Crystal & Case & Method & Remark & Result \\
\hline
Si(100)-(2×1) with the dangling bond of every dimer atom saturated by one F & surface Si atom (bonded to F and Si, and to O and Ru of the adsorbate; 0.8 Å below the adsorbate-free surface's top heavy atom) beside reacted RuO4 (split into O2Ru (on Si) and 2 × O (on Si)), adsorbate coverage of 0.85 per nm² & r2SCAN ΔSCF on r2SCAN+rVV10 geometries & its lab check passed, but had no case like this; other products may be lower & core-level Si 2p3/2 binding energy (from the vacuum level of the adsorbate-free surface, calibrated to one measured line) 107.56 eV; core-level Si 2p3/2 binding-energy shift (relative to the substrate's own line) 2.01 eV; initial-state part of the Si 2p3/2 shift (relative to the substrate's own line) 1.24 eV; final-state (screening) part of the Si 2p3/2 shift (relative to the substrate's own line) 0.77 eV \\
the aqueous cleavage of the Ti-N bond of Ti(OH)3-NHTi(OH)3 (a cluster model of the oxidised surface of a nitride of Ti) by HO2⁻ (keeping its O-O bond) & 3 further explicit waters, etchant at 1 mol/L, a path on which the metal first binds the new group & ωB97M-V/SMD//B3LYP-D4 & this method missed its lab check; includes the metal's uptake of water; the metal may hold too few waters; forms with a further bridge, which can be much lower, were left out & electronic energy of the third intermediate relative to the separated reactants (with the bond whole and a new group other than water on the metal) -196.1 kJ/mol; electronic energy of the fourth transition state relative to the separated reactants (Ti-N breaks) -155.2 kJ/mol; electronic energy of the product complex relative to the separated reactants -236.6 kJ/mol \\
amorphous-phase As2Se3 & one CO2 molecule, diffusion bottleneck in a single cell, its center 1.16 Å from the closest atom of the guest-free glass, closest contact d(O–As) = 2.84 Å & r2SCAN+rVV10 & a learned potential made the glass & length of the hop over the barrier 4.1 Å; largest net move of an atom of the glass in the hop over the barrier 2.3 Å; barrier of that single hop from its shallower side (at coarser settings) 0.36 eV; barrier of that single hop from its deeper side (at coarser settings) 0.70 eV \\
gaseous AlH2(iBu) & name: dihydrido(isobutyl)aluminium & binary-encounter-Bethe (BEB) theory on G0W0 levels//ωB97X-D3(BJ) & not checked against measurements & total electron-impact ionization cross section at 10 eV 0.00196 Å²; total electron-impact ionization cross section at 12 eV 0.469 Å²; total electron-impact ionization cross section at 15 eV 2.35 Å²; total electron-impact ionization cross section at 20 eV 6.34 Å²; total electron-impact ionization cross section at 30 eV 11.7 Å²; total electron-impact ionization cross section at 50 eV 15.5 Å² \\